Computed values

Au$_{2}$In$_{6}$Sn [P-3m1, No. 164], P-3m1-type order, 17% pairs of dissimilar atoms
functional: LAK
remark: doubtful: it includes the strain energy of another functional's geometry
energy relative to the P-3m1 order with 33% unlike pairs: -3.731 meV/atom

K$_{2}$NaCl$_{3}$ [P-3m1, No. 164], P3m1-type order, 17% pairs of dissimilar atoms
functional: WC
remark: doubtful: it includes the strain energy of another functional's geometry
energy relative to the P-3m1 order with 33% unlike pairs: -0.156 meV/atom